DFT results

diamond cubic silicon, chlorine at a substitutional site, charge +2, spin 1/2, about C2v symmetry, nucleus: Si with 4 Si at 2.35 to 2.36 Å, 5.68 Å from the atom with the most spin, mean of 4 alike | hybrid DFT (HSE06) (remark: the isotropic part lacks core polarization) | ²⁹Si a_iso: -13.7 MHz | ²⁹Si anisotropic HFCC A_aniso (A∥ = A_iso + 2A_aniso): -0.98 MHz